Simulation summary

| Compound | Space group | Case | Theory | Remark | Result | experiment |
|---|---|---|---|---|---|---|
| Ba₂VN₃ | Cmce | W_V defect | r2SCAN with HSE06 band edges | further charges may be stable | transition level below conduction band (+1/0) 0.06 eV | - |
| hcp Au | P6₃/mmc | 197Au Mössbauer parameters | DFT (r2SCAN) | - | quadrupole splitting (Au) 0.18 mm/s; field gradient Vzz (Au) 1.74 ×10²¹ V/m²; field gradient's asymmetry (Au) 0.00 | - |
| iodargyrite (AgI) | - | r2SCAN+rVV10 optimized structure | G0W0@r2SCAN | - | calculated band gap 3.14 eV | band gap = 2.8 eV (wurtzite, 300 K) |
| P3̄m1 SrMg₂N₂(0001) on a 4H SiC(0001)A substrate | - | - | r2SCAN+rVV10 with HSE06 band edges | - | valence offset (film less substrate) -0.85 eV; conduction offset (film less substrate) -1.05 eV | - |
| Nb₂Co₂GaBi | I4̄2d | negative charge carriers (e⁻) | HSE06 + SOC | - | Seebeck coefficient at 600 K (doping 1e+18 per cm³) -683 μV/K; Seebeck coefficient at 600 K (doping 1e+19 per cm³) -485 μV/K; Seebeck coefficient at 600 K (doping 1e+20 per cm³) -290 μV/K; Seebeck coefficient at 600 K (doping 1e+21 per cm³) -119 μV/K | - |
| WO₃ | P2₁/c | Sn_W defect, at the defect's most favorable μ limit | r2SCAN with HSE06 band edges | - | formation energy with Fermi level at valence band top (charge +2) 1.81 eV; formation energy with Fermi level at valence band top (charge +1) 2.85 eV; formation energy with Fermi level at valence band top (charge -1) 5.09 eV; formation energy with Fermi level at valence band top (charge -2) 6.25 eV | - |
| Na₄Ce₃SnS₈ | R3̄m | - | DFT (r2SCAN) | - | electrons per atom (filled shells, Ce 4f) 1.1; band centre from the Fermi level (filled shells, Ce 4f) -0.62 eV | - |
| Cu₉Au₂Ge | P4/mmm | 197Au Mössbauer parameters | DFT (r2SCAN) | - | quadrupole splitting (Au) 0.24 mm/s; field gradient Vzz (Au) 2.28 ×10²¹ V/m²; field gradient's asymmetry (Au) 0.00 | - |
| MgGa2V3O8 | C2 | - | DFT (r2SCAN) | - | energy of formation -2.50 eV per atom | - |
| P42/nmc Nb4O5(100) on R-3 Ba2BiSbO6(11-20) | - | - | r2SCAN+rVV10 with HSE06 band edges | this method failed a lab check: a barrier's change between two metals on one substrate | electron barrier 0.30 eV | - |
| V₃Rh₃Pt₂ | Immm | - | DFT (r2SCAN) | - | field gradient Vzz (Pt) 4.24 ×10²¹ V/m²; field gradient's asymmetry (Pt) 0.78 | - |
| Ag₄GaAl₈ | Pm | - | DFT (r2SCAN) | - | shear modulus 24.1 GPa; universal anisotropy index 0.93 | - |